{"formula": "interstitial O in amorphous InGaZnO4", "case": "at a site where it rests at charge 0 as a peroxide ion, with O bonded to Ga at 1.94 Å, In at 2.21 Å, and O bonded to In at 2.10 Å, Zn at 2.17 Å", "xc": "DD-PBE0", "remark": "a learned potential made the glass; not checked against measurements, and a related check on crystals missed; one site in one model", "E_CBM - E(0/-2) [eV]": 1.66, "E(0/-2) - E_VBM [eV]": 1.67}